Computed values

- Y2FeGa6 in Fm-3m, (111) surface, 14.8 Å film: hybrid DFT (HSE06) magnetic moment 0.26 Bohr magnetons per atom
- Cu₃Ni₃Mn₂ in R32: DFT (PBEsol) magnetic moment 0.98 Bohr magnetons per atom
- Pt₄Pd₂Fe₂V in Cm: DFT (r2SCAN) (remark: doubtful) magnetic moment 0.68 Bohr magnetons per atom
- PdPt₂Co (11-20) in R-3m, 6.8 Å film: HSE12 magnetic moment 0.86 Bohr magnetons per atom
- SnFeMn₂ (110) in F-43m, 8.4 Å film: r²SCAN+rVV10 magnetic moment 2.54 Bohr magnetons per atom
- NiCrP (001) in Pnma, 10.0 Å film: DFT (PBEsol) (remark: not the ground state; doubtful) magnetic moment 0.40 Bohr magnetons per atom
- InPt₂U₂ (100) in P4₂/mnm, 7.4 Å film: DFT (PBEsol) (remark: doubtful) magnetic moment 0.48 Bohr magnetons per atom
- LaMn6Sn4Ge2 in P6/mmm: DFT (PBEsol) magnetic moment 0.93 Bohr magnetons per atom
- Cr2Pd6Ni in Fmmm: DFT (r2SCAN) (remark: not the ground state) magnetic moment 0.84 Bohr magnetons per atom
- K2IrBr6 in C2/m, (001) surface, 5.9 Å film: PBEsol+SOC magnetic moment 0.03 Bohr magnetons per atom
- MnPbLi₂Cl₆ in R-3: r²SCAN+rVV10 magnetic moment 0.50 Bohr magnetons per atom
- Mn2Pt5Zn in Pbam: hybrid DFT (HSE06) magnetic moment 1.17 Bohr magnetons per atom
- ZrMnS₃ (100) in P2₁/m, 13.9 Å film: HSE03 magnetic moment 0.96 Bohr magnetons per atom
- Co₃FeMo in P1: DFT (r2SCAN) magnetic moment 1.46 Bohr magnetons per atom
- IrK₂Cl₂Br₄ (110) in C2/m, 11.5 Å film: WC magnetic moment 0.11 Bohr magnetons per atom
- VSn2O6 in C2/m: r²SCAN+SOC magnetic moment 0.11 Bohr magnetons per atom